CrCl3, atomically thin sheet / revPBE / electron affinity (EA) 4.9 eV
NbTiN2 (space group P3m1), (11-20) surface, 8.0 Å slab / r²SCAN / electronic density of states near the Fermi level (within about 0.2 eV) 0.489 states/eV per atom
Hf2ZrS2Se4 (space group Cm), sheet, 2 layers / PBE+D3(BJ) / calculated minimum direct energy gap 0.634 eV
ScVSi4 (space group F222), (1 1 0) surface, 4.1 Å slab / PBEsol / electronic density of states near the Fermi level (within about 0.2 eV) 0.561 states/eV per atom
HfGe2Si3N8 (space group Cm) / PET-MAD-S 1.6 (machine-learned potential) / ΔHf -0.7 eV per atom
NbMoCN (space group P6_3mc), P on the C site (P_{C}), 1/8 substitution / PBE / electronic density of states near the Fermi level (within about 0.4 eV) 0.299 states/eV per atom
PbCO3, (010) film, about 8 Å thick, with S for the outermost O / PBEsol / ionization potential (IP) 5.6 eV
TiSi (space group Cmmm), (010) surface, 4.2 Å film / PBE / surface formation energy 1.0 J/m2